Computed values

| Compound | Space group | Method | Result | expt. |
|---|---|---|---|---|
| Mo3Co2Si3 | Cmcm | r2SCAN | crystallographic density Dx 7.88 g/cm3; decomposition energy (negative if stable) 90 meV atom⁻¹; cohesive energy per atom 5.38 eV atom⁻¹; Fermi-level density of states 0.47 per eV per atom | - |
| AgTi8P4S8 | R-3m | r2SCAN | crystallographic density Dx 3.77 g/cm3; decomposition energy (negative if stable) 60 meV atom⁻¹; cohesive energy per atom 5.01 eV atom⁻¹; Fermi-level density of states 0.51 per eV per atom | - |
| Ba2LuZrHO5 | Pmma | r2SCAN | crystallographic density Dx 6.82 g/cm3; decomposition energy (negative if stable) 23 meV atom⁻¹; cohesive energy per atom 6.19 eV atom⁻¹ | - |
| HgCd3TeSe3 | R3m | r2SCAN+rVV10 | crystallographic density Dx 6.24 g/cm3; cohesive energy per atom 2.46 eV atom⁻¹ | - |
| Zn4GaAl5S12 | P1 | r2SCAN | crystallographic density Dx 2.98 g/cm3; decomposition energy (negative if stable) 45 meV atom⁻¹; cohesive energy per atom 3.91 eV atom⁻¹ | - |
| MgSi4C4O | R3m | r2SCAN+rVV10 | crystallographic density Dx 3.26 g/cm3; decomposition energy (negative if stable) 48 meV atom⁻¹; cohesive energy per atom 6.29 eV atom⁻¹ | - |
| CdIn4As4Te | I-4 | r2SCAN+rVV10 | crystallographic density Dx 5.64 g/cm3; decomposition energy (negative if stable) 45 meV atom⁻¹; cohesive energy per atom 3.01 eV atom⁻¹ | - |
| CaNi4Sn | F-43m | r2SCAN | crystallographic density Dx 7.70 g/cm3; decomposition energy (negative if stable) 97 meV atom⁻¹; cohesive energy per atom 4.15 eV atom⁻¹; Fermi-level density of states 0.81 per eV per atom | - |
| LiLaYTiO5Cl | P4/nmm | r2SCAN+rVV10 | crystallographic density Dx 4.77 g/cm3; cohesive energy per atom 6.47 eV atom⁻¹ | - |
| HgCd3Ge2Si2P8 | P-4 | r2SCAN | crystallographic density Dx 4.69 g/cm3; decomposition energy (negative if stable) 3 meV atom⁻¹; cohesive energy per atom 3.18 eV atom⁻¹ | - |
| YbAl26B54 | P6/mmm | PBEsol | crystallographic density Dx 3.49 g/cm3; decomposition energy (negative if stable) 13 meV atom⁻¹; Fermi-level density of states 0.13 per eV per atom | - |
| Ti5Si3Te | P21/c | r2SCAN | crystallographic density Dx 5.10 g/cm3; decomposition energy (negative if stable) 27 meV atom⁻¹; cohesive energy per atom 5.21 eV atom⁻¹; Fermi-level density of states 0.57 per eV per atom | - |
| CaPt3Al2 | P6/mmm | r2SCAN | crystallographic density Dx 10.67 g/cm3; decomposition energy (negative if stable) 9 meV atom⁻¹; cohesive energy per atom 5.50 eV atom⁻¹; Fermi-level density of states 0.21 per eV per atom | - |
| Ni6Zn5Sb2 | R-3m | r2SCAN | crystallographic density Dx 7.91 g/cm3; decomposition energy (negative if stable) 43 meV atom⁻¹; cohesive energy per atom 3.31 eV atom⁻¹; Fermi-level density of states 0.41 per eV per atom | - |
| LiCaCuSi | Pmmn | r2SCAN | crystallographic density Dx 3.17 g/cm3; decomposition energy (negative if stable) 48 meV atom⁻¹; cohesive energy per atom 3.39 eV atom⁻¹; Fermi-level density of states 0.17 per eV per atom | - |
| In4Sn3Ta3S20 | P1 | r2SCAN | crystallographic density Dx 4.58 g/cm3; decomposition energy (negative if stable) 96 meV atom⁻¹; cohesive energy per atom 4.09 eV atom⁻¹; Fermi-level density of states 0.53 per eV per atom | - |
| RbReF6 | R-3 | r2SCAN | crystallographic density Dx 5.01 g/cm3; decomposition energy (negative if stable) -52 meV atom⁻¹; cohesive energy per atom 4.34 eV atom⁻¹ | - |
| La2ReO4Cl2 | Cmmm | r2SCAN+rVV10 | crystallographic density Dx 5.76 g/cm3; decomposition energy (negative if stable) 152 meV atom⁻¹; cohesive energy per atom 6.19 eV atom⁻¹ | - |
| AgAl4O7 | C2/m | r2SCAN | crystallographic density Dx 4.36 g/cm3; cohesive energy per atom 5.82 eV atom⁻¹ | - |
| GdMo5O8 | P21/c | r2SCAN+U | crystallographic density Dx 7.15 g/cm3; decomposition energy (negative if stable) 200 meV atom⁻¹ | - |
| vanadium(III) sulfide | P21/m | r2SCAN+rVV10 | crystallographic density Dx 3.88 g/cm3; decomposition energy (negative if stable) 19 meV atom⁻¹; cohesive energy per atom 5.06 eV atom⁻¹ | V2S3 (phase not stated): density = 4.72 g/cm³ (294 K) |
| orthorhombic CoTe2 | Pnnm | r2SCAN | crystallographic density Dx 7.77 g/cm3; cohesive energy per atom 3.26 eV atom⁻¹; Fermi-level density of states 0.254 per eV per atom | density = 8 g/cm³ (marcasite, from X-ray cell), cohesive energy = 3.1 eV per atom (marcasite, atomization enthalpy at 298 K, emf cell) |
| orthorhombic LaGaO3 | Pnma | r2SCAN | crystallographic density Dx 7.21 g/cm3; decomposition energy (negative if stable) -16 meV atom⁻¹; cohesive energy per atom 6.02 eV atom⁻¹ | density = 7.208 g/cm³ (perovskite, from unit-cell volume) |
| strontium peroxide | I4/mmm | r2SCAN+rVV10 | crystallographic density Dx 4.83 g/cm3; decomposition energy (negative if stable) -113 meV atom⁻¹; cohesive energy per atom 4.71 eV atom⁻¹ | density = 4.78 g/cm³ |